layered hexagonal (held flat) AlN with In on 16.7% of the cation sites and La on 16.7% of the cation sites, stress-free, one quasi-random Al32In8La8N48 cell | HSE06 on r²SCAN+rVV10 geometries (remark: not checked against measurements) | energy above the wurtzite phase 323.5 meV per formula unit
zinc blende AlN co-doped with 12.5% Mg and 12.5% Hf on the cation sites, stress-free, one quasi-random Al36Mg6Hf6N48 cell | LDA (remark: not checked against measurements) | energy above the wurtzite phase 108.9 meV per formula unit
rs-Al₀.₆₇Sc₀.₃₃N with 4.17 cation% Ca and 4.17 cation% Ti, stress-free, one quasi-random Al28Sc16Ti2Ca2N48 cell | r²SCAN+rVV10 (remark: this method missed its lab check) | energy above the wurtzite phase 84.9 meV per formula unit
zinc blende Al₀.₆₇Sc₀.₃₃N:P with P on 4.17% of anion sites, stress-free, one quasi-random Al32Sc16P2N46 cell | PBEsol (remark: not checked against measurements) | energy above the wurtzite phase 98.6 meV per formula unit
rs-ZnO with 16.7 cation% Li and 16.7 cation% Ga, stress-free, one quasi-random Zn32Li8Ga8O48 cell | HSE06 on r²SCAN+rVV10 geometries (remark: the same calculation in r2SCAN+rVV10 missed its lab check) | energy above the wurtzite phase 142.7 meV per formula unit
(Be, Si) co-doped layered hexagonal GaN with 12.5% Be and 12.5% Si on the cation sites, layers held flat, stress-free, one quasi-random Ga36Be6Si6N48 cell | HSE06 on r²SCAN+rVV10 geometries (remark: not checked against measurements) | energy above the wurtzite phase 465.9 meV per formula unit
rs-ZnO with 25 cation% Li and 25 cation% Al, stress-free, one quasi-random Zn24Li12Al12O48 cell | PBEsol (remark: the same calculation in r2SCAN+rVV10 missed its lab check) | energy above the wurtzite phase -1.3 meV per formula unit
(Li, Ta) co-doped layered hexagonal GaN with 16.7% Li and 16.7% Ta on the cation sites, layers held flat, stress-free, one quasi-random Ga32Li8Ta8N48 cell | r²SCAN+rVV10 (remark: not checked against measurements) | energy above the wurtzite phase 164.3 meV per formula unit
zinc blende GaN co-doped with 12.5% Zn and 4.17% W on the cation sites, stress-free, one quasi-random Ga40Zn6W2N48 cell | PBEsol (remark: not checked against measurements) | energy above the wurtzite phase 1.8 meV per formula unit
BeO with the flat-layer hexagonal structure, held unbuckled, stress-free | HSE06 on r²SCAN+rVV10 geometries (remark: not checked against measurements) | energy above the wurtzite phase 259.4 meV per formula unit
(Mg, Mo) co-doped layered hexagonal GaN with 25% Mg and 8.33% Mo on the cation sites, layers held flat, stress-free, one quasi-random Ga32Mg12Mo4N48 cell | r²SCAN (remark: not checked against measurements; an electronic state is unsure; a structure has almost no gap, so the k-mesh may be too coarse) | energy above the wurtzite phase 265.4 meV per formula unit
rs-AlN with 16.7 cation% Be and 16.7 cation% Zr, stress-free, one quasi-random Al32Be8Zr8N48 cell | HSE06 on r²SCAN+rVV10 geometries (remark: the same calculation in r2SCAN+rVV10 missed its lab check) | energy above the wurtzite phase 233.2 meV per formula unit
cubic rocksalt (B1) GaN with 25% chromium substitution on the cation sublattice, stress-free, one quasi-random Ga36Cr12N48 cell | LDA (remark: the same calculation in r2SCAN+rVV10 missed its lab check; a structure has almost no gap, so the k-mesh may be too coarse; an electronic state is unsure) | energy above the wurtzite phase 440.0 meV per formula unit
layered hexagonal (held flat) Al0.75Sc0.25N with Zn on 4.17% of the cation sites and Zr on 4.17% of the cation sites, stress-free, one quasi-random Al32Sc12Zr2Zn2N48 cell | PBEsol (remark: not checked against measurements) | energy above the wurtzite phase 61.4 meV per formula unit
zb-ZnS:Mg with Mg on 50% of cation sites, stress-free, one quasi-random Zn24Mg24S48 cell | HSE06 on r²SCAN+rVV10 geometries (remark: not checked against measurements) | energy above the wurtzite phase 6.9 meV per formula unit
layered hexagonal (held flat) ZnO with S on 2.08% of the anion sites, stress-free, Zn48O47S cell | LDA (remark: not checked against measurements) | energy above the wurtzite phase 131.6 meV per formula unit